Calculated properties

We ran r2SCAN on an additional C atom in a-TiSi (in one cell, at the most stable site, with nearby atoms Si 1.84, Ti 2.04, Ti 2.09, Ti 2.19, Ti 2.20, Ti 2.32 Å away) (remark: a learned potential made the glass) and found that its lowest of the three local vibrational mode (LVM) frequencies of C in the frozen host is 439 1/cm, its ν_2 of C (fixed host, ν_1 ≤ ν_2 ≤ ν_3) is 557 1/cm and its frequency of the highest of three localized C vibrations with the host held fixed is 752 1/cm. When an additional C atom in a-W2N (in one cell, at the most stable site, with nearby atoms W 2.04, W 2.10, W 2.21, W 2.30, W 2.30, W 2.37 Å away) is calculated with r2SCAN (remark: a learned potential made the glass), the lowest of the three local vibrational mode (LVM) frequencies of C in the frozen host is 402 1/cm, the ν_2 of C (fixed host, ν_1 ≤ ν_2 ≤ ν_3) is 511 1/cm and the frequency of the highest of three localized C vibrations with the host held fixed is 719 1/cm.